Within SOGGA, In substituting for Mg (In(Mg)) (next to 2 Ag, 9 Mg and 3 Rh) in monoclinic Mg3RhAg [C2/c] (1 in 18) (remark: doubtful: it includes the strain energy of another functional's geometry) is found to have a substitution energy E_sub of -0.17 eV.
The neutral O interstitial (O(i)) in trigonal Hf2Pt2S3Se5 [P3m1] (48-atom cell) was studied in HSE06+D3(BJ), where its calculated maximum bandgap in the neighbourhood of the Fermi energy equals 0.909 eV and its calculated energy gap between occupied and unoccupied states equals 0.909 eV.
rhombohedral NaRhSe2 [R3m] was studied in PBEsol, where its C13 equals 37.80 GPa, its C33 equals 72.69 GPa, its C44 equals 13.54 GPa and its Hill-averaged Poisson ratio equals 0.329.
Within HSE06+D3(BJ), Sn2WMoS8 [P3m1] is found to have a calculated maximum bandgap in the neighbourhood of the Fermi energy of 0.286 eV and a calculated energy gap between occupied and unoccupied states of 0.286 eV.
As measured, CsK2Sb (cubic, Fm-3m) has a band gap of 1.0 eV (p-type photocathode). The (1 1 0) facet of cubic CsK2Sb (9.1 Å film) was studied in HSE06, where its calculated VBM–CBM gap equals 0.56 eV.
Within r2SCAN, orthorhombic W5Ta2Mo2 [Immm] is found to have an average distance from Ta to its 8 nearest neighbors of 2.789 Å.
RbK3Na2As2 [P3m1] was studied in HISS, where its calculated direct gap Eg,dir equals 0.940 eV.
Within PET-OMat-S (machine-learned potential), the (11-20) facet of rhombohedral BaRh2Sb [R-3m] (6.7 Å film) is found to have a surface energy per unit area of 0.89 J/m2.
Within MS1, the (0 0 1) facet of monoclinic Pt2GaSi [P2_1/m] (12.5 Å film) (remark: doubtful: it includes the strain energy of another functional's geometry) is found to have a surface energy per unit area of 1.42 J/m2.
Within r2SCAN, a neutral vacant C site (Va(C)) (next to 2 Ta and 4 Ti) in orthorhombic Ti2TaNbC4 [Pmmm] (32-atom cell) is found to have a mean radial displacement of the defect's first coordination shell (positive outward) of 0.109 Å and a maximum atomic displacement in the host lattice of 0.121 Å.
Within PBEsol, the (1 1 0) facet of tetragonal Sc3Zr [P4/mmm] (4.5 Å film) is found to have a calculated VBM–CBM gap of 0.00 eV.
orthorhombic Nb3W6TaMo2 [Immm] was studied in r2SCAN, where its shear sound speed (polycrystalline) equals 2.772 km/s and its Debye temperature ΘD from the average sound velocity equals 363.3 K.
Within r2SCAN+D3(BJ)-ATM, Zr substituting for Ta (Zr(Ta)) in monoclinic Ca2Ta2O7 [C2/m] (1 in 6) is found to have a substitution energy E_sub of 2.14 eV.
Neutral antisite Cu on the Co sublattice (Cu(Co)) in tetragonal CoNi3Cu4 [P4mm] (32-atom cell) was studied in PBEsol, where its density of electronic states g(E) within roughly 0.4 eV on either side of the Fermi level equals 0.869 states/eV per atom, its spin polarization around the Fermi energy equals -47.32 %, its net magnetic moment of the simulation cell (spin only) equals 9.813 μ_B and its max. atomic spin moment ms equals 1.701 μ_B.
Ga substituting for Zn (site 2 of 2) in Sr2AuZn3 [Fmmm] (1 in 18) was studied in HSE06, where its density of electronic states g(E) within roughly 0.4 eV on either side of the Fermi level equals 0.515 states/eV per atom.
YZrAs [I4/mmm] was studied in r2SCAN+D3(BJ), where its enthalpy of formation equals -1.19 eV/atom.
Within LDA, the (11-20) facet of rhombohedral BaIr [R-3m] (8.7 Å film) is found to have a density of electronic states g(E) within roughly 0.2 eV on either side of the Fermi level of 0.987 states/eV per atom and a max. atomic spin moment ms of 0.000 μ_B.
A neutral vacant Ru site (Va(Ru)) (next to 3 Mo, 5 Ru and 4 W) in rhombohedral W3Mo3Ru7 [R3m] (52-atom cell) was studied in r2SCAN, where its mean radial displacement of the defect's first coordination shell (positive outward) equals -0.082 Å and its maximum atomic displacement in the host lattice equals 0.449 Å.
Within r2SCAN+rVV10, Ir substituting for Hf (10-fold site) in Hf3Te2 [I4/mmm] (1 in 15) is found to have a cell length a of 3.628 Å, a lattice parameter c of 18.52 Å, an average distance from the impurity site to the 10 nearest atoms of 3.014 Å and a relative change in mean atomic volume of -1.488 %.
Se substituting for S in Ag3GeS4 [I-42m] (1 in 16) was studied in r2SCAN, where its density of electronic states g(E) within roughly 0.4 eV on either side of the Fermi level equals 0.530 states/eV per atom.
Within LDA, Nb substituting for Hf (Nb(Hf)) in orthorhombic BaHfS3 [Cmmm] (1 in 6) (remark: doubtful: it includes the strain energy of another functional's geometry) is found to have a substitution energy E_sub of 2.09 eV.
The (010) surface of PtAg [Pmmn] (9.4 Å film) was studied in PBEsol (remark: doubtful: the cells may differ in a second way, such as a distortion that only some of them made, so their differences needn't come from the stated change), where its surface energy per unit area equals 1.25 J/m2.
Within PBEsol, tetragonal Sc2IrPt [P4/mmm] is found to have a lowest optical-branch frequency at the BZ center (negative for an imaginary mode) of 84.59 cm-1.
Within SCAN, neutral interstitial Fe (Fe(i)) in tetragonal La2Fe2GeSi [P4mm] (24-atom cell) is found to have a density of electronic states g(E) within roughly 0.4 eV on either side of the Fermi level of 0.777 states/eV per atom.